crystal & symmetry & theory & volume [Å³/atom] \\
\hline
CdScGaSe2Te2 & C2 & OFR2 & 31 \\
layered LiRhO2 & R-3m & DFT (PBEsol) & 9 \\